Simulation summary

PBE0-D3(BJ) predicts that gaseous SiCl3F has a magnitude of the electric dipole moment, μ of 0.56 D, a highest occupied molecular orbital energy of -9.64 eV, a calculated HOMO-LUMO gap (E_LUMO − E_HOMO) of 8.96 eV, a vibrational zero-point energy of 22.6 kJ mol⁻¹ and a S_m° (T = 298 K) of 332 J/(mol K).